Calculated properties

[r²SCAN] HgAl4As4Se (space group R3m): formation enthalpy = -0.56 eV/atom
[GGA-PBEsol] SrCd6ZnAg3 (space group Amm2): DOS within ~0.4 eV of E_F = 0.397 states/eV per atom
[GGA-PBEsol] InAl₅N₆ (space group P3m1): electron effective mass = 0.36 m_0
[r²SCAN] CoTiN₂ (space group P3m1): atomic volume = 9.7 Å3/atom